Simulation summary

monoclinic NiPd2Pt3 in C2/c was studied in DFT-r2SCAN, where its plasma energy ħω_p equals 4.47 eV, its r.m.s. Fermi speed equals 3.15 ×10⁵ m/s, its ρλ equals 9.60 ×10⁻¹⁶ Ω m², its min. plasma freq. equals 3.66 eV, its max. plasma freq. equals 4.87 eV and its ρλ product along the best axis equals 8.26 ×10⁻¹⁶ Ω m².
Within DFT-r2SCAN, orthorhombic Sr3PdP4 in Immm is found to have a plasma energy ħω_p of 1.54 eV, a r.m.s. Fermi speed of 3.52 ×10⁵ m/s, a ρλ of 79.5 ×10⁻¹⁶ Ω m², a min. plasma freq. of 0.80 eV, a max. plasma freq. of 2.17 eV and a ρλ product along the best axis of 46.0 ×10⁻¹⁶ Ω m².